crystal & case & method & remark & result \\
\hline
Si(111):Cl with one Cl per top Si & etch step (*Si)3SiCl + Cl(g) → (*Si)2SiCl2 + *Si• (Cl• breaking the Si-Si back bond), 1.15 nm² cell & r2SCAN+rVV10 & its electronic state is in doubt; the etchant has already bound at the start; the saddle may be that of another motion & ZPE correction to the activation energy (from the start of the reaction path) -0.02 eV \\
amorphous SiO$_2$ with 4.1×10¹⁴ OH/cm² & reaction O-H* + (O)2Al(OiPr)* → (O)3Al* + iPrOH (later ligand exchange; following O-H* + AlMe2(OiPr) → O-AlMe(OiPr)* + CH4 and then O-H* + O-AlMe(OiPr)* → (O)2Al(OiPr)* + CH4; the grafted Al is bonded to two O, one OH and one Si of the surface), 1.45 nm² cell & r2SCAN+rVV10 & one patch of a glass that a learned potential made & zero-point correction to the activation barrier -0.10 eV; ZPE correction to the reaction energy, with separated products as the final state -0.05 eV \\
H-passivated Si(001)-(2×1) & reaction SiHCl3(g) + H* → SiHCl2* + HCl(g) (exchange with a surface group; the two bonds swap partners) at a surface Ge atom next to Ge, 2.36 nm² cell & r2SCAN+rVV10 & - & ZPE correction to the activation barrier, relative to the adsorbed state -0.07 eV; ZPE(TS) − ZPE(separated reactants) -0.06 eV; zero-point vibrational energy (ZPVE) correction to the adsorption energy of the reactant before it reacts 0.01 eV; change in the reaction energy on including ZPE, for separated reactants going to separated products -0.05 eV \\
β-Si$_3$N$_4$(0001) slab whose surface carries 6.0 F atoms and 6.0 NH species per nm² & ligand transfer F* + Sn(acac)2 → acac* + SnF(acac), which hands acac to a top Si atom (originally bonded to 3 N and 1 F), 1.50 nm² cell & r2SCAN+rVV10 & - & ZPE correction to the activation energy from the adsorbed state -0.03 eV; ΔZPE of the transition state relative to the separated reactants -0.03 eV; ΔZPE_ads (before reaction) 0 eV \\